DFT results

4H-SiC (P63mc), Mg on Si's site next to interstitial H, in its lowest form at each charge by DD-r2SCAN (remark: not checked against measurements) -> charge-state -1 relaxation volume, Fermi level pinned to the valence band edge 10.1 Å³, charge-state -1 relaxation volume, Fermi level pinned to the conduction band edge 9.7 Å³, dE_f/dε_∥ ((001) biaxial strain, tension positive, charge state -1, EF = E_VBM) -268 meV/%, lowest slope of formation energy vs. tensile strain among defect orientations, uniaxial stress along [100], charge -1, Fermi level at the valence band maximum -116 meV/%, upper limit over orientations of the formation energy vs. tensile strain slope, uniaxial stress along [100], charge -1, Fermi energy at the valence band edge -102 meV/%
HfO2 (Pca21), C on O's site next to Y on Hf's site, in its lowest form at each charge by DD-r2SCAN (remark: not checked against measurements) -> relaxation volume of the defect with charge 0 9.6 Å³
InP, Au_In, lowest-energy structure taken separately for each charge by HSE06 -> charge-state -1 relaxation volume, Fermi level pinned to the valence band edge -8.1 Å³, charge-state -1 relaxation volume, Fermi level pinned to the conduction band edge -22.2 Å³, lower bound over defect orientations of the formation energy change per unit tensile biaxial strain in the (001) plane, charge -1, Fermi level at VBM -36 meV/%, largest (most positive) strain derivative of the formation energy among defect orientations, (001) biaxial tension, charge state -1, Fermi level at the valence band maximum 67 meV/%, lowest slope of formation energy vs. tensile strain among defect orientations, uniaxial stress along [110], charge -1, Fermi level at the valence band maximum -18 meV/%, upper limit over orientations of the formation energy vs. tensile strain slope, uniaxial stress along [110], charge -1, Fermi energy at the valence band edge 33 meV/%
monoclinic ZrO₂ (P2₁/c, no. 14), nearest-neighbor Al_Zr–N_O pair, lowest-energy structure taken separately for each charge by r²SCAN (remark: not checked against measurements) -> charge-state +3 relaxation volume, Fermi level pinned to the valence band edge -0.2 Å³, charge-state +3 relaxation volume, Fermi level pinned to the conduction band edge 0.1 Å³
Si, nearest-neighbor Sn_Si–Zn_Si pair, lowest-energy structure taken separately for each charge by r²SCAN -> charge-state -1 relaxation volume, Fermi level pinned to the valence band edge 12.4 Å³, charge-state -1 relaxation volume, Fermi level pinned to the conduction band edge 15.2 Å³, dE_f/dε_∥ ((001) biaxial strain, tension positive, charge state -1, EF = E_VBM) -95 meV/%, lowest slope of formation energy vs. tensile strain among defect orientations, uniaxial stress along [110], charge -1, Fermi level at the valence band maximum -75 meV/%, upper limit over orientations of the formation energy vs. tensile strain slope, uniaxial stress along [110], charge -1, Fermi energy at the valence band edge -14 meV/%
GaN, nearest-neighbor Ge_Ga–Mg_Ga pair, lowest-energy structure taken separately for each charge by HSE06 (remark: not checked against measurements) -> relaxation volume of the defect with charge 0 1.5 Å³, rate of change of formation energy with (001) in-plane biaxial tensile strain at charge 0 -43 meV/%, minimum ∂E_form/∂ε over orientations, uniaxial tension along [100] with lateral relaxation, charge state 0 -21 meV/%, dE_f/dε for uniaxial stress ∥ [100] (ε > 0 in tension, q = 0, max. over orientations) -11 meV/%
ordered Hf₀.₅Zr₀.₅O₂ (Pc, no. 7), nearest-neighbor La_Hf–N_O pair, alloy with ordered site occupancies, energetically preferred defect structure taken separately for each charge by r²SCAN (remark: not checked against measurements) -> charge-state +2 relaxation volume, Fermi level pinned to the valence band edge 17.5 Å³, charge-state +2 relaxation volume, Fermi level pinned to the conduction band edge 21.7 Å³, dE_f/dε_∥ ((001) biaxial strain, tension positive, charge state +2, EF = E_VBM) -381 meV/%, rate of change of formation energy with axial tensile strain, stress applied along [100] only, charge +2, electron chemical potential at the valence band maximum -165 meV/%
AlN, nearest-neighbor Be_Al–Zr_Al pair, lowest-energy structure taken separately for each charge by HSE06 (remark: not checked against measurements) -> charge-state -1 relaxation volume, Fermi level pinned to the valence band edge 5.2 Å³, charge-state -1 relaxation volume, Fermi level pinned to the conduction band edge -1.8 Å³, dE_f/dε_∥ ((001) biaxial strain, tension positive, charge state -1, EF = E_VBM) -299 meV/%, lowest slope of formation energy vs. tensile strain among defect orientations, uniaxial stress along [100], charge -1, Fermi level at the valence band maximum -120 meV/%, upper limit over orientations of the formation energy vs. tensile strain slope, uniaxial stress along [100], charge -1, Fermi energy at the valence band edge -80 meV/%
alpha-Al2O3 (R-3c), Mg on Al's site next to Mg on Al's site, in its lowest form at each charge by HSE06 (remark: the spin is unsure; not checked against measurements) -> charge-state +1 relaxation volume, Fermi level pinned to the valence band edge 11.8 Å³, charge-state +1 relaxation volume, Fermi level pinned to the conduction band edge 20.0 Å³